Compound; Symmetry; System; Theory; Remark; Result; experiment
SnSi4Ge5; I-4, #82; -; DFT-PBE; -; "calculated largest eigenvalue gap in the neighborhood of the Fermi level 0.553 eV; calculated HOMO-LUMO gap 0.553 eV"; -
CoAgAl2; P4/mmm; Pb substituting for Al, 1 in 16; DFT (r2SCAN); -; "lattice parameter a 2.893 Å; cell parameter along the c axis 6.799 Å; ⟨d⟩ from the doped site to its 4 NNs 2.656 Å; change in average atomic volume 3.181 %"; -
TaWSe4; Cm, #8; 2D form, layer number N = 1; PBE+D3(BJ); -; "avg. NN distance r_NN 2.557 Å; thickness between the outermost atoms 3.409 Å; lattice parameter a 3.369 Å; b lattice parameter 5.841 Å"; -
NbSiAs; -; (100) surface slab, around 10 angstroms thick, outermost arsenic swapped out for gallium; DFT (LDA); -; DOS near E_F (about ±0.2 eV) 0.756 states/eV per atom; -
NbW3S4Se4; P3m1, #156; neutral selenium vacancy (V_Se) (site 3 of 4), periodic cell with 36 atoms; PBE+D3(BJ); -; DOS near E_F (about ±0.4 eV) 0.219 states/eV per atom; -
WMoSi4; C2/m, #12; (100) facet, t_film = 3.9 Å; DFT-PBEsol; -; DOS near E_F (about ±0.2 eV) 1.166 states/eV per atom; -
Ga2AsN; Cm; (010) surface, 5.3 Å film; HSE06@PBE; -; conduction band minimum below the vacuum level 3.87 eV; -
Cu (copper); -; (0001) surface slab, around 10 angstroms thick, outermost copper swapped out for gold; DFT-PBEsol; doubtful; "thickness between the outermost atoms 8.988 Å; substituent–host NN distance in the slab 2.844 Å"; -
PtNiCu2; C2/m; (010) surface, 6.6 Å film; DFT-PBEsol; -; "avg. NN distance r_NN 2.464 Å; geometric slab thickness excluding atomic radii 5.139 Å; closest atom–atom distance 2.431 Å"; -
Ta2VC3; I4/mmm; -; SCAN; -; DOS near E_F (about ±0.4 eV) 0.389 states/eV per atom; -
2H beta-gallium selenide; -; 2D form, layer number N = 1; rev-vdW-DF2; -; conduction band minimum below the vacuum level 4.16 eV; GaSe (phase not stated): electron affinity = 3.35 eV
In4GaSc3N8; P3m1; neutral N vacancy (site 7 of 8), 48-atom cell, from the pure elements; DFT (r2SCAN); -; formation energy 4.75 eV; -
In2GaSbAs2; P3m1, #156; neutral gallium vacancy (V_Ga) (next to 1 As and 3 Sb), periodic cell with 48 atoms; DFT-PBE; doubtful; "total spin moment m_s of the cell 0.310 Bohr magnetons; largest atomic spin magnetic moment 0.040 Bohr magnetons"; -
SnSSe; C2/m; Nb substituting for Sn (next to 2 S and 4 Se), 25% Nb; PBE+D3(BJ); -; "lattice parameter a 13.27 Å; b lattice parameter 3.743 Å; cell parameter along the c axis 6.441 Å; ⟨d⟩ from the doped site to its 6 NNs 2.567 Å; change in average atomic volume -2.546 %"; -
α-SnO; P4/nmm; sheet, 3 layers; DFT (LDA); -; VBM depth below vacuum 4.54 eV; SnO (P4/nmm): ionisation energy = 4.65 eV (film, p-type, measured in air, photoelectron spectroscopy in air)
NaTlO2; R-3m, #166; nitrogen-on-oxygen substitution (N_O), on 1 of 14 sublattice sites; MACE-MPA-0 (machine-learned potential); -; substitution energy E_sub 4.24 eV; -